Simulation summary

Task: estimate the SCAN result for trigonal In$_2$BAs$_3$ (P3m1, no. 156).
Answer: computed energy band gap 0.0 eV

Q: What does WC give for cubic HfPdAl (F$\bar{4}$3m, no. 216) (keeping the HfAuAl lattice)?
A: The computed energy band gap is 0.0 eV.

Q: What does HSE03 give for lithium copper tantalum oxide (LiCuTa₂O₆) (R3, rhombohedral)?
A: The computed energy band gap is 2.2 eV.

Q: What does PBEsol give for tetragonal PbSrTa$_2$O$_6$ (P4/mmm, no. 123) (+0.75% (110) biaxial strain)?
A: The computed energy band gap is 0.0 eV.